DFT results

antifluorite sodium telluride
functional: revTPSS
cell length a: 7.334 Å
observed: a = 7.33 Å (CaF2 type)

anatase titanium dioxide
functional: vdW-DF2
cell length a: 3.845 Å
c-axis lattice parameter: 9.837 Å
observed: a = 3.784, c = 9.514 Å (anatase)

K2S in Fm-3m
functional: HSE06 hybrid DFT
cell length a: 7.417 Å
observed: a = 7.39 Å (fluorite, X-ray diffraction)

ScSI in Pmmn
functional: r2SCAN meta-GGA
cell length a: 3.924 Å
length of lattice vector b: 5.083 Å
c-axis lattice parameter: 9.357 Å